Simulation summary

When an ordered monolayer of the thiol C11H24OS (R-SH → RS* + ½ H2, R = 11-hydroxyundecyl) on bare Rh(111) (4.6 molecules per nm², 2 per cell) is calculated with BEEF-vdW on rev-vdW-DF2 geometries (remark: not checked against measurements), the reaction energy per molecule (from the uncoated surface and the gas, negative if favourable) is -2.16 eV and the work function of the uncoated surface is 5.36 eV.
When Zn_Al in InAl3As4 [P-43m] (ordered alloy) is calculated with hybrid DFT (HSE06), the distance from the Zn atom to its nearest neighbour, As (charge 0) is 2.44 Å, the displacement of the Zn atom from the lattice site (charge 0) is 0.12 Å, the distance from the Zn atom to its nearest neighbour, As (charge -1) is 2.47 Å and the displacement of the Zn atom from the lattice site (charge -1) is 0.00 Å.
We ran PBEsol on HSE06 geometries on Co_Sn in rutile tin dioxide (charge +1, spin 1, about C2v symmetry, nucleus: Sn with 6 O at 2.04 to 2.13 Å, 3.58 Å from the atom with the most spin, mean of 2 alike) (remark: the ground state is unsure; another electronic state than HSE06's; not a gapped ground state in this method) and found that its net spin on the atom (in its Voronoi cell) is 0.000 electrons.
We ran RPBE on an As dangling bond (backed by two Ga and one As) near the interface of Al2O3 on As-terminated GaAs(001) (1.6 Å into the GaAs from interface 2, the lower As-terminated (001) face of GaAs against Al2O3, total charge 0, reaction: As-H + H2O → As-OH + H2) (remark: one path at one site in one model; a route with other bond changes is lower; an end point may not be fully relaxed; more than one step, with one saddle converged; the path dips below its start; a lower spin state wasn't relaxed; not checked against measurements) and found that its forward barrier is 2.34 eV.